Calculated properties

Ir in Fm$\bar{3}$m, mode I cleavage on (210), interlayer spacing 0.86 Å at the cleavage plane / r2SCAN / traction at a rigid opening displacement of 0.15 Å: 25.4 GPa / traction at a rigid opening displacement of 0.3 Å: 37.4 GPa / traction at a rigid opening displacement of 0.45 Å: 41.3 GPa / traction at a rigid opening displacement of 0.5 Å: 41.4 GPa / traction at a rigid opening displacement of 0.6 Å: 40.8 GPa / traction at a rigid opening displacement of 0.8 Å: 37.7 GPa
Mo$_{2}$C in Pbcn, mode I cleavage on (001), ζ-Fe$_{2}$N type, a < c < b, cut through an atomic plane with its atoms shared between the two faces, both faces C-terminated / r2SCAN (remark: this cut was chosen for its relaxed work, and a flat one may break fewer bonds) / traction at a rigid opening displacement of 0.15 Å: 25.2 GPa / traction at a rigid opening displacement of 0.3 Å: 40.3 GPa / traction at a rigid opening displacement of 0.45 Å: 48.1 GPa / traction at a rigid opening displacement of 0.6 Å: 50.6 GPa / traction at a rigid opening displacement of 0.8 Å: 48.6 GPa / traction at a rigid opening displacement of 1.05 Å: 41.5 GPa
Rh in Fm-3m, cleavage through a sheet of Co on Rh sites in the (111) plane, 4.0 Co per nm² or 1 per 4 primitive cells of the plane, neutral cell, cut between atomic planes 2.19 Å apart / r2SCAN (remark: r2SCAN probably overstates the clean faces' magnetism) / traction at a rigid opening displacement of 0.25 Å: 28.5 GPa / traction at a rigid opening displacement of 0.45 Å: 34.0 GPa / traction at a rigid opening displacement of 0.65 Å: 32.2 GPa / traction at a rigid opening displacement of 0.9 Å: 26.6 GPa / traction at a rigid opening displacement of 1.4 Å: 14.8 GPa / traction at a rigid opening displacement of 2.2 Å: 5.10 GPa
Y in P6$_{3}$/mmc, mode I cleavage on (11$\bar{2}$0), interlayer spacing 1.84 Å at the cleavage plane / r2SCAN (remark: a lower, probably false magnetic state was set aside) / traction at a rigid opening displacement of 0.15 Å: 3.46 GPa / traction at a rigid opening displacement of 0.3 Å: 5.97 GPa / traction at a rigid opening displacement of 0.45 Å: 7.65 GPa / traction at a rigid opening displacement of 0.6 Å: 8.64 GPa / traction at a rigid opening displacement of 0.8 Å: 9.21 GPa / traction at a rigid opening displacement of 0.9 Å: 9.26 GPa
TiN in Fm$\bar{3}$m, brittle cleavage along a (100) sheet of Ir solutes occupying Ti lattice sites, 1 Ir per 4 primitive 2D cells (2.79 nm⁻²), neutral cell, cleavage plane between layers 2.12 Å apart, both faces expose Ti and N / r2SCAN / traction at a rigid opening displacement of 2.2 Å: 2.28 GPa